Simulation summary

## Ca4As2Se (Fd-3m)
HSE06 results
theoretical band gap: 1.7 eV

## CaN2Br2 (C2/m)
HSE06 results
theoretical band gap: 6.3 eV

## Co8Rh2Pt (C2/m)
r2SCAN results
theoretical band gap: 0.0 eV

## Li2AgPbF8 (Cmmm)
HSE06 results
theoretical band gap: 3.0 eV

## SrIr2SiAs (I4mm)
r2SCAN results
theoretical band gap: 0.0 eV

## C6H8Cl2N4S2 (P21/c)
HSE06 results
theoretical band gap: 3.5 eV

## OsBr2Cl2 (Cmmm)
r²SCAN+rVV10 results
theoretical band gap: 0.8 eV

## CsCaCuBr4 (P2_1/m)
HSE06 results
theoretical band gap: 4.1 eV

## CaIrZn2 (Cmcm)
r2SCAN results
theoretical band gap: 0.0 eV

## CsAgGa2Cl8 (P-3)
HSE06 results
theoretical band gap: 4.7 eV

## CsLaZnTe3 (Cmcm)
HSE06 results
theoretical band gap: 2.3 eV
expt.: band gap = 2.12 eV (orthorhombic, approximate)

## CsTlVCl6 (C2)
HSE06 results
theoretical band gap: 1.7 eV

## LiTl2Pu3O12 (R-3m)
HSE06 results
theoretical band gap: 2.3 eV

## K3La2NdO6 (C2/m)
HSE06 results
remark: 4f levels left out
theoretical band gap: 5.2 eV

## La2SiAt2 (P-3m1)
HSE06 results
theoretical band gap: 0.6 eV

## K3Na(SeO4)2 (C2/c)
HSE06 results
theoretical band gap: 6.0 eV

## Pd5GeSi (P4/mmm)
r2SCAN results
theoretical band gap: 0.0 eV

## TlBa2ReN4 (P2_1/m)
HSE06 results
theoretical band gap: 2.7 eV

## La2AuS4 (P2_1/c)
HSE06 results
theoretical band gap: 2.5 eV

## La2ScIn (P4/mmm)
r2SCAN results
theoretical band gap: 0.0 eV

## CuGaRhO4 (P4122)
r²SCAN+U results
theoretical band gap: 0.1 eV

## CsUS3 (P6_3/mmc)
HSE06 results
theoretical band gap: 1.8 eV

## MnGeOS (P4/nmm)
r2SCAN results
theoretical band gap: 0.0 eV

## CoPd2Ag (R-3m)
HSE06 results
theoretical band gap: 0.0 eV

## CaCu2AlS4 (I-42m)
HSE06 results
theoretical band gap: 0.0 eV

## Pb3WO6 (P2_1/c)
HSE06 results
theoretical band gap: 3.0 eV

## Na4UMo4O16 (I4_1/a)
HSE06 results
theoretical band gap: 3.0 eV

## AcMnO4 (I4_1/amd)
HSE06 results
theoretical band gap: 3.0 eV

## Ba2Au4Sn3Ge (P-4m2)
HSE06 results
theoretical band gap: 0.0 eV

## Li3CeTe3 (R-3)
r²SCAN+rVV10 results
theoretical band gap: 1.1 eV

## C7H6ClNO4S (P-1)
r²SCAN+rVV10 results
theoretical band gap: 2.9 eV

## Ni7Pt3 (Pmm2)
HSE06 results
theoretical band gap: 0.0 eV